When a nanosheet of GaS is calculated with PBE+D3(BJ), the conduction band minimum below the vacuum level is 3.7 eV.

When In2Al2As2BiSb in Pmm2 (1 + 1 superlattice) is calculated with PET-OMAD-S (machine-learned potential), the B0 is 50 GPa.

When a nanosheet of BiSbSTe2 (180°-twisted bilayer, Te-on-Te stacking) is calculated with r²SCAN+rVV10 (remark: doubtful), the ionization potential (IP) is 5.1 eV.

We ran PBEsol on InGa2AlAs2P2 in Pm (superlattice, 1/1 stacking) and found that its atomic volume is 23 Å³/atom.

We ran HSE06 on In2GaSb3 in P3m1 and found that its calculated energy band gap is 0.0 eV.

We ran optB88-vdW on ZrSnS2SeTe in P3m1 (superlattice, 1/1 stacking) and found that its mean density of states in a window of roughly ±0.4 eV centred on EF is 0.151 states/eV per atom.

When a nanosheet of TaSTe (bilayer, parallel stacking, S over Ta) is calculated with LDA, the mean density of states in a window of roughly ±0.2 eV centred on EF is 0.694 states/eV per atom.

We ran LAK on Ni2SeS in R3m (superlattice, 2/2 stacking) and found that its mean density of states in a window of roughly ±0.4 eV centred on EF is 0.512 states/eV per atom.

We ran MACE-MPA-0 (machine-learned potential) on GeSiAs2O in Cc and found that its atomic volume is 22 Å³/atom.

We ran LDA on a nanosheet of BiSbS3 and found that its ionization potential (IP) is 6.2 eV.

When FeMo in Pm-3m (superlattice, 1/1 stacking) is calculated with PBE, the mean density of states in a window of roughly ±0.4 eV centred on EF is 1.069 states/eV per atom, the spin polarization near EF is 35.29 %, the largest on-site spin moment is 1.934 μ_B, the unscreened plasma energy averaged over polarisation directions is 5.781 eV and the ρ0λ averaged over transport directions is 7.647 10⁻¹⁶ Ω m².

We ran PBEsol on HfTiPdZn in P4/mmm (superlattice, 4/4 stacking) and found that its atomic volume is 16 Å³/atom.

When La2Br3Cl3 in P-3 (superlattice, 2/2 stacking) is calculated with PBEsol (remark: doubtful), the harmonic mean of the directional hole effective masses is 1.169 m0.

We ran PBE+D3(BJ) on MoWS3Se in P3m1 (superlattice, 1/1 stacking) and found that its calculated energy band gap is 0.7 eV.

When ZnMnS2 in P3m1 is calculated with PBE+D2, the largest on-site spin moment is 4.168 μ_B.

When CoNiSi2Ge2 in R-3m (4 + 4 superlattice) is calculated with PBEsol, the ρ_calc is 6.435 g/cc, the average nearest-neighbor distance ⟨dNN⟩ is 2.337 angstrom, the unit-cell parameter a is 3.864 angstrom, the length of lattice vector c is 38.20 angstrom, the average distance d_avg from Si to the 4 nearest atoms is 2.337 angstrom and the average distance d_avg from Ge to the 4 nearest atoms is 2.411 angstrom.